DFT results

* wurtzite GaN (P63mc), Ca on Ga's site next to Fe on Ga's site, charge +1, spin 5/2, about Cs symmetry, nucleus: Ga with 4 N at 1.91 to 1.96 Å, 3.23 Å from the atom with the most spin, mean of 2 alike: hybrid DFT (HSE06) (remark: the ground state is unsure; the isotropic part lacks core polarization) principal ⁶⁹Ga hyperfine value (smallest in size) 11.2 MHz, principal ⁶⁹Ga hyperfine value (middle in size) 11.6 MHz, principal ⁶⁹Ga hyperfine value (largest in size) 16.5 MHz